Simulation summary

| formula | functional | surface energy [J/m²] | clearing potential [eV] | mean surface stress [N/m] | distance to a phase boundary [eV] | segregation energy [eV] |
|---|---|---|---|---|---|---|
| Bi in Si(001) under Br at Δμ = −0.52 eV | r²SCAN | 0.857 | -1.07 | 0.0473 | 0.54 | -2.36 |